Task: estimate the r2SCAN+rVV10 result for a surface Zn atom (bonded to 3 O, and to O of the adsorbate; 1.6 Å below the adsorbate-free surface's top heavy atom) beside adsorbed atomic O on bare a-InGaZnO4 (adsorbate coverage of 0.86 per nm²) (remark: one small patch, and a learned potential made the glass; a bond of the surface opens).
Answer: shortest bond length Zn-O 1.87 Å, longest bond length Zn-O 2.27 Å and bond length Zn-O (to the adsorbate) 2.13 Å

Task: estimate the r2SCAN+rVV10 result for a surface Zn atom (bonded to 4 O; 1.3 Å below the adsorbate-free surface's top heavy atom; one of 2 alike) beside reacted HBr (split into Br (on Zn) and H (on O)) on hydroxylated wurtzite ZnO(0001), with 5.6 bridging OH per nm² (coverage 0.92 per nm²) (remark: the slab has an unscreened polarization field; other products may be lower).
Answer: shortest bond length Zn-O 1.94 Å and longest bond length Zn-O 2.09 Å